DFT results

At the RPBE level, a single Nb adatom on Zr(0001) (remark: the same calculation in r2SCAN+rVV10 missed its lab check on barriers; probably depends on the cell's size; the program warned about an electronic state; the slab's magnetism may be an artefact) shows a barrier for exchange with a surface atom of 0.754 eV.